Computed values

We ran GGA-PBE on Sb3O7F in Cmmm (+2% biaxial strain in the (010) plane) and found that its electronic DOS in a window of about ±0.4 eV centered on the Fermi energy is 0.113 states/eV per atom and its average in-plane stress (σxx + σyy)/2 (tensile > 0) is 7.515 GPa.
We ran GGA-PBE on TiVWN3 in P3m1 and found that its cell volume per atom is 10 Å^3/atom.
When Rb4GaVF12 in P-3m1 is calculated with HSE, the calculated minimum vertical band gap is 2.787 eV.
We ran GGA-PBEsol on InGaAl2Sb4 in Pmm2 and found that its cell volume per atom is 30 Å^3/atom.
When Sr2HfNbO6 in P4/mmm is calculated with GGA-PBE, the electronic DOS in a window of about ±0.2 eV centered on the Fermi energy is 0.250 states/eV per atom.
We ran GGA-PBE on a freestanding sheet of VSSe (+0.5% biaxial strain in its plane) (remark: doubtful) and found that its VBM depth below vacuum is 5.8 eV.
We ran GGA-PBEsol on AlBN2 in P3m1 and found that its mean electronic dielectric constant ε∞ is 4.876.
When NaCl-type SnSb (+1% uniaxial strain along [001]) is calculated with GGA-PBEsol, the electronic DOS in a window of about ±0.2 eV centered on the Fermi energy is 0.454 states/eV per atom, the Fermi velocity averaged over the Fermi surface is 13.44 10⁵ m/s, the strain energy per atom is 1.247 meV/atom and the σ_uniaxial (tensile > 0) is 1.347 GPa.